r2SCAN predicts that CrNi3Pd4 (C2/m, no. 12) has a saturation magnetic polarisation J_s of 0.36 T and a spin polarisation at the Fermi level of -50 %.
r²SCAN+rVV10 predicts that RbK2U2S7 (Cmcm, no. 63) has a saturation magnetic polarisation J_s of 0.034 T.